| compound | symmetry | case | theory | energy of hydrolysis to SiH4 [eV per H₂O] |
|---|---|---|---|---|
| cubic Ir2BeSi | Fm-3m | anion: Si | r²SCAN | -1.49 |